Computed values

Al(CH3CH(CH2)CH3)3 adsorbed on Al/Ni-terminated NiAl(110) precovered with 1.2 acac per nm², 1.64 nm² cell, acac: acetylacetonate
functional: rev-vdW-DF2
nearest surface Ni distance from adsorbate Al: 2.45 Å
minimum Al-Al bond length between adsorbate and surface: 2.87 Å
nearest surface Al distance from adsorbate C: 2.12 Å
longest Al–C bond in the adsorbed species: 2.52 Å
longest C-C bond length in the adsorbate: 1.54 Å